{"compound": "Co2PtNiSi4", "space_group": "Pm", "system": "(001) biaxial strain, ε∥ = -3%, ε⊥ = 0", "method": "MACE-MPA-0 (machine-learned potential)", "energy relative to the unstrained cell [meV/atom]": 33.73, "mean in-plane stress, positive in tension [GPa]": -15.49}
{"compound": "Ta2HfC3", "space_group": "I4/mmm", "method": "PET-OMat-S (machine-learned potential)", "remark": "without LO-TO splitting", "highest zone-center phonon [cm⁻¹]": 640}